Calculations on SiF2 adsorbed on amorphous Al2O3 with 7.2 OH per nm² (coverage 0.90 per nm², intact) with r2SCAN+rVV10 (remark: not checked against measurements; one small patch, and a learned potential made the glass; the surface is metastable, as it has a lower form; a bond of the surface opens) yield an E_ad (negative values indicate attraction to the surface) of -1.85 eV.

Calculations on W(CO)6(ads) on clean Rh(111) (undissociated, 1.01 molecules/nm²) with r2SCAN+rVV10 (remark: this method missed its lab check; at best metastable, as a reacted form is lower in r2SCAN+rVV10) yield an E_ad (negative values indicate attraction to the surface) of -0.64 eV.

Calculations on Mo(C6H6)2 on amorphous SiO2 with 2.1 trimethylsiloxy (OSiMe3) and 2.1 OH groups per nm² (undissociated, 0.69 molecules/nm²) with ωB97M-V//r2SCAN+rVV10 (remark: not checked against measurements; one small patch, and a learned potential made the glass; the surface is metastable, as it has a lower form) yield an E_ad (negative values indicate attraction to the surface) of -1.02 eV.

Calculations on Ru(Me-amd)2(CO)2 adsorbed on Ru(0001) precovered with 12.6 Si per nm² (1.59 nm² cell, Me-amd: N,N'-dimethylacetamidinate) with r2SCAN+rVV10//rev-vdW-DF2 (remark: the same calculation in rev-vdW-DF2 missed its lab check on clean surfaces; the surface itself rearranges; an adsorbed state may be short-lived; the layer has a lower arrangement that the search missed; the search may have missed a lower arrangement of the layer) yield an adsorption energy, with more negative values meaning stronger binding of -1.01 eV.